Computed values

formula; space group; case; theory; ⟨dNN⟩ [angstrom]; film thickness (nucleus to nucleus) [angstrom]; min. internuclear distance [angstrom]
Al1 Cu1 Ir1 Ti1; No. 216; (110) slab, 10.7 Å slab; r²SCAN; 2.560; 8.661; 2.482